Simulation summary

compound & system & theory & remark & quadrupole coupling eQVzz/h of ¹¹⁵In [MHz] \\
\hline
bixbyite indium oxide & Hf substitutional on In next to a native O interstitial ($\mathrm{Hf_{In}}$–$\mathrm{O_{i}}$), charge 0, spin 1/2, on the In site with 6 O at a mean 2.19 Å, about C1 symmetry, nucleus: In with 6 O at 2.12 to 2.27 Å, 2.58 Å from the atom with the most spin & PBEsol on HSE06 geometries & this charge is never the stable one; the sign means little, as η is near 1 & -150 \\